Calculated properties

formula & space group & case & method & remark & result \\
\hline
incorporated water (one molecule, as H2O or two hydroxyls) in amorphous In-Ga-Zn-O with [In]:[Ga]:[Zn] = 2:3:1 & - & at a site beside a void where it rests at charge 0 as two hydroxyls, with O bonded to Ga at 1.92 Å, In at 2.26 Å, and O bonded to Ga at 1.85 Å, In at 2.28 Å, Fermi level at the conduction band minimum, against water vapour & r2SCAN meta-GGA & a learned potential made the glass; not checked against measurements, and a related check on crystals missed; without dispersion; one site in one model & E^f (q = 0) -1.41 eV \\
Al3Ti & I4/mmm & free-standing 0.64 nm thick (001) film, D022 structure, 3 atomic layers, both faces Al-terminated, 300 K, current along [010], by projection on atomic spheres & r2SCAN meta-GGA & - & fraction of the ballistic conductance carried by layer 1 from the top (Al) 22.4 %; fraction of the ballistic conductance carried by layer 2 from the top (Al/Ti) 55.2 % \\
the reaction IrCl(CO)3* + AlI2* → Ir(CO)3* + AlClI2* on Al/Ir-terminated IrAl(110) & - & - & r²SCAN+rVV10//rev-vdW-DF2 & this method puts whole depositions too far uphill & ΔE_r (each adsorbed species calculated separately) -1.40 eV \\
Ga-Zn-O in the amorphous phase (Ga:Zn at. ratio 1:5) & - & O atom (bonded to 2 Ga and 2 Zn; 3.23 Å from the defect) at an O vacancy holding one H (charge -1; as H on metal; the missing O was bonded to 4 Zn; nearest metals Zn at 1.4 Å, Zn at 1.6 Å, Zn at 1.8 Å, Zn at 2.2 Å and Zn at 3.6 Å) & HSE06 on r²SCAN geometries & such values missed their lab check; a learned potential made the glass; metals trap two of the electrons, and in HSE06 such forms are almost never as stable as charge +1 & nuclear quadrupole coupling constant C_Q of ¹⁷O 2.39 MHz \\
the aqueous equilibrium [SnCl2(H2O)2] ⇌ [SnCl2(OH)]⁻ + H2O + H⁺ & - & - & ωB97M-V/SMD//B3LYP-D4 with 12 explicit outer waters plus a DLPNO-CCSD(T) correction found without them & the same calculation in ωB97M-V/SMD missed its lab check; the method's mean absolute error on like measurements is 1.9 log units & −log K_a at 25 °C 0.7 \\
2H-tungsten(IV) sulfide & P63/mmc & Ag atom occupying a W lattice site, at the chemical-potential limit giving the lowest formation energy, Δμ(Ag) = -0.12 eV, Δμ(W) = -2.59 eV (elemental references) & r²SCAN+rVV10 with HSE06 band edges & the defect may not keep this charge in a larger cell; an unsure finite-size correction; not checked against measurements & formation energy at the VBM for charge state -4 9.66 eV \\
amorphous InGaZnO4 of low density (5.53 g/cm³) & - & Ga atom (bonded to 4 O; 3.69 Å from the defect) at an O vacancy (charge 0; the missing O was bonded to 1 In, 1 Ga and 1 Zn; nearest metals Ga at 1.5 Å, Zn at 1.7 Å, In at 2.1 Å, Ga at 2.8 Å and Ga at 3.3 Å) & r2SCAN meta-GGA & not checked against measurements; a learned potential made the glass; with the core hole its sign may differ & initial-state Ga 1s core-level binding energy shift relative to the Ga average in the defect-free film 0.25 eV; initial-state Ga 1s core-level binding energy shift relative to the same atom in the defect-free structure -0.09 eV \\
NiSi2 & Fm-3m & (210) surface, outer planes as cut: Si2/Ni/Si2/Ni at depths of 0.0/0.6/1.2/1.8 Å & RPBE//rev-vdW-DF2 & not checked against measurements & surface energy σ (at mid-range chemical potentials) 1.04 J/m² \\
amorphous MoO3 with 4.1 OH per nm² (a model of molybdenum's native oxide) & - & HfCl4 adsorbed on a full inhibitor layer of butylphosphonic acid (bound by BuPO3H2 + OH* → PC4H10O3* + H2O; 3.4 per nm²), 1.46 nm² cell, gas at 10 Pa & transition-state theory on optB88-vdW//r²SCAN+rVV10 & not checked against measurements; a structure isn't fully relaxed; one patch of a glass that a learned potential made; with estimated vibrations & log₁₀ of the equilibrium fractional surface coverage of the undissociated molecule at 250 °C, reactions excluded -1.1 \\
aqueous-phase Ge–O bond cleavage by H2O in the Ge(OH)3-OSiH3 model cluster for the oxide of SiGe & - & 3 additional explicit water molecules, pure water, associative mechanism & r²SCAN-D4/SMD//B3LYP-D4 & this method missed its lab check; the change with temperature is unreliable & lg(k/s⁻¹) per bond from Eyring theory in pure H2O at 80 °C 5.9; lg(k/s⁻¹) per bond from Eyring theory in pure H2O at 160 °C 5.5 \\
In-Ga-O in the amorphous phase (In:Ga at. ratio 1:5) & - & O atom (bonded to 3 Ga; 2.65 Å from the defect) at an O vacancy holding two H (charge +2; as one H on metal and a hydroxyl; the missing O was bonded to 1 In and 3 Ga; nearest metals Ga at 1.9 Å, Ga at 2.2 Å, Ga at 2.3 Å, In at 2.5 Å and Ga at 3.6 Å) & r2SCAN meta-GGA & not checked against measurements; a learned potential made the glass; without the cell's charged background, about 0.2 eV higher per unit of positive charge; with the core hole its sign may differ & initial-state O 1s core-level binding energy shift relative to the O average in the defect-free film 0.22 eV; initial-state O 1s core-level binding energy shift relative to the same atom in the defect-free structure 0.12 eV \\
gas-phase dissociative ionization e⁻ + FeCpEt(CO) → FeEt(CO) + Cp⁺ + 2 e⁻ & - & - & PBE0-D3(BJ)//ωB97X-D3(BJ) & not checked against measurements; a ground state's spin is unsure & thermochemical onset at 0 K 11.13 eV \\
asymmetric 43.2° grain boundary (5 -8 4)/(-10 -2 1) (Σ35) in fluorite AuAl2 & - & - & r2SCAN meta-GGA & - & largest interstitial void radius (void center to nearest nucleus) 2.63 Å \\
monoclinic hafnium(IV) oxide & P21/c & Mn atom occupying a Hf lattice site, total magnetic moment 4 μB for q = +1 and 3 μB for q = 0 & DD-r²SCAN & the spin is unsure; from an extrapolated curve; such values missed their lab check & Franck–Condon relaxation energy in charge state +1 after a vertical transition from charge state 0 1.12 eV; Huang–Rhys S of the final charge state +1 after a vertical transition at the geometry of charge state 0 33 \\
Zr-substituted perovskite CaTiO3 (1 Zr on Ti sites per 8 formula units) & - & stress-free, space group P1, pseudocubic axes a ≤ b ≤ c, single domain at 0 K and fixed strain & r²SCAN+rVV10 with PBEsol's Born charges and ε∞ & this method missed its lab check; the cell is polar, so this may be a frozen ferroelectric's response; r2SCAN+rVV10 overestimates undoped CaTiO3's permittivity & smallest eigenvalue of the static dielectric tensor 114; second-largest eigenvalue of the total (electronic + ionic) dielectric tensor 127; ε_static (largest eigenvalue) 175 \\
gas-phase reaction Hf(NMe2)3(OMe) → Hf(NMe2)3 + OMe & - & - & PBE0-D3(BJ) & - & length of the Hf-O bond to the dissociating ligand before dissociation 1.928 Å; Wiberg-Mayer bond order to the leaving group (total) 0.95; relaxed bond stiffness (inverse compliance) of the bond being cleaved 376 N/m; Bader charge of the leaving ligand in the reactant -0.69 e; vertical electronic dissociation energy (unrelaxed fragments) 514 kJ/mol \\
alpha-aluminum(III) oxide & R-3c & W in an interstitial position & HSE06 hybrid DFT & a lower state may be missing; spin-orbit coupling matters here, and is left out; less sure for a partly filled d or f shell; the host's gap may be too narrow; this method missed its lab check & trap level E_t − E_v (+2/+1) 5.46 eV; trap depth E_c − E_t (+2/+1) 2.65 eV; trap level E_t − E_v (+1/0) 6.19 eV; trap depth E_c − E_t (+1/0) 1.92 eV; trap level E_t − E_v (0/-2) 7.09 eV; trap depth E_c − E_t (0/-2) 1.02 eV \\
the gas-phase dissociative ionization e⁻ + AlMe2(Me-amd) → AlMe(Me-amd) + CH3⁺ + 2 e⁻ & - & Me-amd: N,N'-dimethylacetamidinato & PBE0-D3(BJ)//ωB97X-D3(BJ) & not checked against measurements & thermochemical onset at 0 K 13.49 eV \\
zinc blende ZnSe & - & Ta atom occupying a Zn lattice site & r2SCAN meta-GGA & the spin is unsure & number of unpaired electrons in the +3 charge state 0.0; number of unpaired electrons in the +2 charge state 1; number of unpaired electrons in the +1 charge state 2; Ta local moment for q = +2 (PAW sphere) 0.68 μB; Ta local moment for q = +1 (PAW sphere) 1.31 μB \\
gas-phase dissociation Al(CH2SiMe3)Cl2⁺ (rearranged) → AlCl2 + CH2SiMe3⁺ (rearranged) & - & - & ωB97M-V//ωB97X-D3(BJ) & not checked against measurements & dissociation energy at 0 K 1.05 eV \\
amorphous In-Ga-Zn-O (In:Ga:Zn = 5:1:6) & - & O atom (bonded to 2 In and 2 Zn at 1.99 to 2.36 Å), pristine, quenched model 4 & LAK on r²SCAN geometries & such values missed their lab check; a learned potential made the glass & nuclear quadrupole coupling constant C_Q of ¹⁷O 3.03 MHz \\
clean InP(110) surface & - & reaction Si (adatom) + In (top layer) → Si (top layer) + In (adatom) (an adatom's exchange into the top layer), surface cell area 1.47 nm² & RPBE//r²SCAN+rVV10 & not checked against measurements & activation energy barrier (E_a) 0.26 eV; backward reaction barrier 1.71 eV \\
vapor-phase SiCl2 insertion into a bond of BBr3 producing BBr2SiBrCl2 & - & - & transition-state theory with Eckart tunneling on CCSD(T)//ωB97X-D3(BJ) & the same calculation in ωB97M-V missed its lab check on rates; overstated, as the saddle lies below the reactants; may be far slower at low pressure; its basis overbinds saddles with such heavy atoms, so the barrier is probably too low & log₁₀ of the rate coefficient in cm³ molecule⁻¹ s⁻¹ at 100 °C in the high-pressure limit -14.6; log₁₀ of the rate coefficient in cm³ molecule⁻¹ s⁻¹ at 200 °C in the high-pressure limit -14.6; log₁₀ of the rate coefficient in cm³ molecule⁻¹ s⁻¹ at 300 °C in the high-pressure limit -14.6; log₁₀ of the rate coefficient in cm³ molecule⁻¹ s⁻¹ at 400 °C in the high-pressure limit -14.5 \\
N(CH3)2 detachment step on Al–Rh-terminated RhAl(110) (Al(N(CH3)2)2(acac)* → Al(N(CH3)2)(acac)* + N(CH3)2*) & - & acac: acetylacetonate & harmonic transition-state theory on RPBE//rev-vdW-DF2 & - & log10 of the reverse rate constant in s⁻¹ at 300 °C, per site at unit coverages 1.0; base-10 logarithm of the reactive sticking coefficient at 300 °C -14.6 \\